{"compound": "hexagonal Ta3WN4", "space_group": "P-6m2", "method": "PET-MAD-S 1.6 (machine-learned potential)", "G_Hill [GPa]": 186.5, "Hill-averaged Young's modulus [GPa]": 456.5, "second-order elastic constant C11 [GPa]": 522.1, "second-order elastic constant C12 [GPa]": 167.9, "second-order elastic constant C13 [GPa]": 114.5, "second-order elastic constant C33 [GPa]": 641.7}
{"compound": "tetragonal MoRu3Al2", "space_group": "P4/mmm", "method": "DFT-PBEsol", "density of states N(E) averaged over approximately EF ± 0.2 eV [states/eV per atom]": 0.653, "G_Hill [GPa]": 109.8, "Hill-averaged Young's modulus [GPa]": 286.4, "second-order elastic constant C11 [GPa]": 344.1, "second-order elastic constant C12 [GPa]": 168.5, "second-order elastic constant C13 [GPa]": 203.4}
{"compound": "Zn2SeS", "space_group": "Cm", "method": "DFT-HSE06", "theoretical band gap [eV]": 2.89}
{"compound": "TaNb2Ga", "space_group": "P4/mmm", "method": "DFT (LDA)", "theoretical band gap [eV]": 0.00}
{"compound": "KAu2PSe4", "space_group": "I222", "method": "evGW0@r2SCAN", "theoretical band gap [eV]": 2.65}
{"compound": "trigonal LiSrZnF6", "space_group": "P312", "system": "-0.75% biaxial strain in the (0001) plane", "method": "DFT-r2SCAN", "remark": "without LO-TO splitting", "top zone-centre optical mode [cm^-1]": 467}
{"compound": "tetragonal RbKAgNbO4", "space_group": "I-4", "method": "DFT-HSE06", "volume per atom [Å³ per atom]": 20.5}
{"compound": "Ca4TeO3", "space_group": "Pm-3m", "method": "PET-MAD-S 1.6 (machine-learned potential)", "bulk modulus B0 [GPa]": 68}
{"compound": "MgHg4STe4", "space_group": "I-4m2", "system": "+1.5% biaxial strain in the (001) plane, other dimensions held", "method": "DFT-HSE06", "theoretical lowest direct bandgap [eV]": 0.448, "E_strain [meV/atom]": 4.137, "half-trace of the in-plane stress tensor (compression negative) [GPa]": 1.295}
{"compound": "trigonal In4Al2P3Sb3", "space_group": "P3m1", "method": "DFT-HSE06", "theoretical band gap [eV]": 0.17}
{"compound": "hexagonal MoO3", "space_group": "P6_3", "system": "+2.4% biaxial strain in the (10-10) plane, other dimensions held", "method": "HLE16", "direction-averaged optical dielectric constant": 5.344, "zero-frequency electronic refractive index (directional average)": 2.312, "experiment": "unstrained MoO3 (Pnma): electronic permittivity 5.31, refractive index 2.3"}
{"compound": "orthorhombic Hf2N2Se", "space_group": "Immm", "method": "DFT-PBEsol", "bulk modulus B0 [GPa]": 137}
{"compound": "hexagonal Cu5Si", "space_group": "P-62m", "method": "DFT (LDA)", "density of states N(E) averaged over approximately EF ± 0.2 eV [states/eV per atom]": 0.315}
{"compound": "trigonal CaMg5P4", "space_group": "P-3m1", "system": "+2.4% biaxial strain in the (0001) plane", "method": "DFT-PBEsol", "lowest ω_opt(Γ) (< 0 if imaginary) [cm^-1]": 87.97, "direction-averaged optical dielectric constant": 8.892, "zero-frequency electronic refractive index (directional average)": 2.982, "birefringence Δn (ne − no)": 0.086}
{"compound": "tetragonal BeGa2SiN4", "space_group": "I-42m", "method": "SevenNet-0 (machine-learned potential)", "G_Hill [GPa]": 110.1, "Hill-averaged Young's modulus [GPa]": 279.0, "second-order elastic constant C11 [GPa]": 276.9, "second-order elastic constant C12 [GPa]": 152.8, "second-order elastic constant C13 [GPa]": 158.7, "second-order elastic constant C33 [GPa]": 304.2}
{"compound": "hexagonal Zr4AsC2S", "space_group": "P-6m2", "system": "on the lattice of Zr4AsN2S", "method": "DFT-PBEsol", "bulk resistivity at room temperature [μΩ cm]": 27.4}